PBEsol+D3(BJ) run on GeS₂ (P4₂/nmc, tetragonal), Cu_Ge, substitution level 1/8 (remark: doubtful) finished: net spin magnetic moment per cell = 0.001 μB, highest spin moment of any atom = 0.000 μB
r²SCAN run on ZrTl₂Cl₄Br₂ (C2/m, monoclinic), S_Br, substitution level 1/8 finished: net spin magnetic moment per cell = 1 μB, highest spin moment of any atom = 0.620 μB